At the r2SCAN+rVV10 level, a 6-layer stack of WS2 in AbA BcB CaC AbA CaC BcB stacking (registry given bottom first, anions in caps) (remark: not checked against measurements) shows a share of the valence band maximum on layer 6 from the bottom of 3 %, a conduction band minimum relative to the vacuum above (at K) of -4.043 eV, a share of the conduction band minimum on layer 1 from the bottom of 100 %, a share of the conduction band minimum on layer 2 from the bottom of 0.00 %, a share of the conduction band minimum on layer 3 from the bottom of 0.00 % and a share of the conduction band minimum on layer 4 from the bottom of 0.00 %.